| compound | space group | case | theory | remark | result |
|---|---|---|---|---|---|
| σ-Ni2P2O7 | P21/c | (010) surface, 9.8 Å film | HSE06 hybrid DFT | not the ground state | max. atomic spin moment m_s 1.781 μB |
| Cs3As2Cl9 | P-3m1, no. 164 | Cs-site Rb (site 2 of 2), site fraction 1/6 | DFT (PBEsol) | - | substitution energy E_sub 0.22 eV |
| MgCd2SSe2 | Imm2, no. 44 | - | HSE12 | - | calculated band gap 2.52 eV |
| RbAmCO5 | P6_3/mmc, no. 194 | neutral missing C atom, supercell size: 48 atoms | HSE06 hybrid DFT | - | total spin magnetic moment of the cell 20 μB; max. atomic spin moment m_s 3.372 μB |
| Ta2NbWS8 | Pmm2, no. 25 | neutral W-on-Ta antisite (site 2 of 2), supercell size: 24 atoms | HISS | - | N(E) within ~0.4 eV of E_F 0.334 states/eV per atom |
| Ti2NbRu6Al3 | P-3m1 | (10-10) surface, 3.7 Å film | PET-MAD-S 1.6 (machine-learned potential) | - | specific surface energy 3.00 J/m² |
| Mg6IrBi2 | P31m | Ag substituting for Ir, 1 in 6 | r²SCAN+rVV10 | - | N(E) within ~0.4 eV of E_F 0.312 states/eV per atom |
| TiRhCu2 | I4/mmm | - | MACE-MPA-0 (machine-learned potential) | - | bulk modulus B 189 GPa |